According to DFT (r2SCAN), NbIr2B2 (Imm2) has an average volume per atom of 11.6 Å³/atom.